Calculations on Ba2AgZn3Ge4 (space group P-4m2) with r²SCAN yield a colour parameter L* of 74, a colour parameter a* of 1, a colour coordinate b* of -4 and a chroma (C*ab) of 4. With r²SCAN, we obtain for LuTiSi (space group P4/nmm) a colour parameter L* of 76, a colour parameter a* of 0.00, a colour coordinate b* of -3 and a chroma (C*ab) of 3. With r²SCAN, we obtain for orthorhombic BaCuGa₂Si (space group Imm2) a colour parameter L* of 79, a colour parameter a* of -4, a colour coordinate b* of -1 and a chroma (C*ab) of 4. With r²SCAN, we obtain for orthorhombic SrTaO₃ (space group Imma) a colour parameter L* of 59, a colour parameter a* of 37, a colour coordinate b* of 42 and a chroma (C*ab) of 56. With r²SCAN, we obtain for Rh2ZnGa (space group Pmma) a colour parameter L* of 76, a colour parameter a* of -1, a colour coordinate b* of 0.00 and a chroma (C*ab) of 1. Calculations on Ti2AuN (space group P63/mmc) with r²SCAN yield a colour parameter L* of 78, a colour parameter a* of -3, a colour coordinate b* of 1 and a chroma (C*ab) of 3. With r²SCAN, we obtain for hexagonal Ca₂RhIn₃ (space group P6₃/mmc) a colour parameter L* of 79, a colour parameter a* of 2, a colour coordinate b* of 0.00 and a chroma (C*ab) of 2. With r²SCAN, we obtain for tetragonal Li₂Mg₂NiRhIn₂ (space group P4̄m2) a colour parameter L* of 80, a colour parameter a* of 3, a colour coordinate b* of 13 and a chroma (C*ab) of 13. With r²SCAN, we obtain for Y2AuAs (space group Cmcm) a colour parameter L* of 68, a colour parameter a* of -4, a colour coordinate b* of -2 and a chroma (C*ab) of 4. Calculations on CoNi2Rh (space group I-4m2) with r²SCAN yield a colour parameter L* of 86, a colour parameter a* of 0.00, a colour coordinate b* of 1 and a chroma (C*ab) of 1. Calculations on cubic CoRhCuGe (space group F4̄3m) with r²SCAN yield a colour parameter L* of 79, a colour parameter a* of -2, a colour coordinate b* of 8 and a chroma (C*ab) of 8. Calculations on monoclinic Sr₂PdZn₂ (space group C2/m) with r²SCAN yield a colour parameter L* of 82, a colour parameter a* of -3, a colour coordinate b* of 3 and a chroma (C*ab) of 4. With r²SCAN, we obtain for tetragonal CeGa₆ (space group P4/nbm) a colour parameter L* of 82, a colour parameter a* of -1, a colour coordinate b* of -1 and a chroma (C*ab) of 2. Calculations on trigonal Cs₃Ag₂PdCl₉ (space group P3̄m1) with r2SCAN+rVV10 yield a colour parameter L* of 59, a colour parameter a* of 1, a colour coordinate b* of 36 and a chroma (C*ab) of 36. With r²SCAN, we obtain for CsCl-type YbIr a colour parameter L* of 80, a colour parameter a* of 1, a colour coordinate b* of 11 and a chroma (C*ab) of 11. Calculations on monoclinic Y₅GeTe₅ (space group C2/m) with r2SCAN+rVV10 yield a colour parameter L* of 61, a colour parameter a* of 0.00, a colour coordinate b* of -5 and a chroma (C*ab) of 5.